Within r2SCAN+rVV10, the reaction Co(CO)3(NO) → Co(CO)2(NO)* + CO* at a full inhibitor layer of aniline (bound by aniline → C6H6N* + ½ H2; 5.4 per nm²), less one molecule per cell, on Cu (111), bare (1.48 nm² of surface per supercell) is found to have a reacting Co-C distance at the transition state of 2.42 angstrom and a reacting C-Cu distance at the transition state of 1.97 angstrom. The reaction Co(CO)3(NO) → Co(CO)2(NO)* + CO* at a full inhibitor layer of (dimethylamino)trimethylsilane (bound by SiMe3(NMe2) → SiC5H14N* + ½ H2; 1.9 per nm²), less one molecule per cell, on Ru (0001), bare (1.57 nm² of surface per supercell) was studied in r2SCAN+rVV10 (remark: an unconfirmed saddle), where its reacting Co-C distance at the transition state equals 2.19 angstrom, its reacting Co-Ru distance at the transition state equals 2.48 angstrom and its reacting C-Ru distance at the transition state equals 1.91 angstrom.